{"formula": "trigonal tellurium", "case": "point defect Ag(i)", "xc": "DD-RSH-CAM", "dNN(Ag–Te) at q = +1 [angstrom]": 2.84}